| Crystal | Case | Functional | Work function [eV] |
|---|---|---|---|
| Co2Pt | (001) film, about 11 Å thick | LDA | 5.4 |